| Crystal | Space group | System | Theory | Result |
|---|---|---|---|---|
| Sc3In3Al2N8 | C2 | - | DFT-r2SCAN | lattice constant a 6.378 Å; lattice constant b 12.83 Å; lattice constant c 5.414 Å |
| Ti2MnFe | P4/mmm, No. 123 | - | DFT-PBEsol | lattice constant a 2.928 Å; lattice constant c 5.868 Å; density 6.819 g/cm³; mean distance to the nearest neighbour 2.537 Å; shortest distance between two atoms 2.537 Å |
| Rb2NbBr2I4 | C2/m, No. 12 | - | DFT-r2SCAN | lattice constant a 10.43 Å; lattice constant b 11.78 Å; lattice constant c 7.769 Å; density 4.367 g/cm³; mean distance to the nearest neighbour 2.918 Å; β of the conventional cell 132.1 ° |
| Rh4InSn6 | I-42m, No. 121 | - | DFT-r2SCAN | lattice constant a 6.897 Å; lattice constant c 9.736 Å; density 8.882 g/cm³; mean distance to the nearest neighbour 2.646 Å; shortest distance between two atoms 2.589 Å |
| Pd2AsTe | P21/c | - | DFT-r2SCAN | lattice constant a 8.227 Å; lattice constant b 6.565 Å; lattice constant c 5.886 Å |
| K2FeC4O4 | Fddd, No. 70 | manganese-on-iron substitution (Mn_Fe), 1/4 substitution | DFT-HSE06 | lattice constant a 5.584 Å; lattice constant b 11.52 Å; lattice constant c 23.62 Å; mean distance from the doped site to its 4 nearest neighbours 1.759 Å; change in volume per atom 0.315 % |
| LaScPd6 | P4/mmm, No. 123 | - | DFT-r2SCAN | lattice constant a 4.103 Å; lattice constant c 8.128 Å |
| Cu2AlS3 | Cc, No. 9 | lead-on-aluminum substitution (Pb_Al), 1/6 substitution | DFT-r2SCAN | lattice constant a 6.505 Å; lattice constant b 11.25 Å; lattice constant c 6.456 Å; mean distance from the doped site to its 4 nearest neighbours 2.572 Å; change in volume per atom 2.404 % |
| α′-Ag3In | Pm-3m | Si substituting for In, 1 in 8 | DFT-r2SCAN | lattice constant a 4.171 Å; mean distance from the doped site to its 12 nearest neighbours 2.898 Å; change in volume per atom -1.018 % |
| Nb3Au2 | I4/mmm, No. 139 | zinc-on-gold substitution (Zn_Au), 1/10 substitution | DFT-r2SCAN | lattice constant a 3.395 Å; lattice constant c 15.25 Å; mean distance from the doped site to its 14 nearest neighbours 3.009 Å; change in volume per atom -0.683 % |
| ZnAl | P4/mmm, No. 123 | - | DFT-r2SCAN | lattice constant a 2.799 Å; lattice constant c 3.911 Å; density 5.006 g/cm³; mean distance to the nearest neighbour 2.782 Å; shortest distance between two atoms 2.782 Å |
| Y6ScAlN8 | R-3m | - | DFT-r2SCAN | lattice constant a 3.370 Å; lattice constant c 65.58 Å |
| Sr6AuN | C2/m, No. 12 | sulfur-on-nitrogen substitution (S_N), 1/4 substitution | DFT-r2SCAN | lattice constant a 7.392 Å; lattice constant b 12.78 Å; lattice constant c 7.265 Å; mean distance from the doped site to its 6 nearest neighbours 2.994 Å; change in volume per atom 2.889 % |
| Ca2ZnNAs | P21/m, No. 11 | - | DFT-r2SCAN | lattice constant a 6.689 Å; lattice constant b 3.847 Å; lattice constant c 8.009 Å; density 3.961 g/cm³; mean distance to the nearest neighbour 2.209 Å; β of the conventional cell 107.5 ° |
| Ag3SnSb | P21/m, No. 11 | - | DFT-PBEsol | lattice constant a 5.803 Å; lattice constant b 4.307 Å; lattice constant c 8.465 Å; density 9.022 g/cm³; mean distance to the nearest neighbour 2.846 Å; β of the conventional cell 101.1 ° |
| Zr6IrSb2 | P-62m | - | DFT-r2SCAN | lattice constant a 7.876 Å; lattice constant c 3.665 Å; density 8.292 g/cm³; mean distance to the nearest neighbour 2.868 Å; mean distance from Sb to its 9 nearest neighbours 3.014 Å |